Simulation summary

CsNa2P (P-6m2); LAK; magnetization M: 0.00 Bohr magnetons per atom
Cs2KRhBr6 (P2_1/c); PBE; calculated E_gap: 1.36 eV
Mn2BiSb (P6_3/mmc); r2SCAN; enthalpy of formation: -0.09 eV per atom
Li2Mn4CdP4 (P-4m2); r2SCAN; maximum atomic magnetic moment μ_max: 3.79 Bohr magnetons; μ_0M_s: 0.00 T; magnetic energy difference ΔE = E_other − E_FM (lowest-energy other order): -521 meV per magnetic atom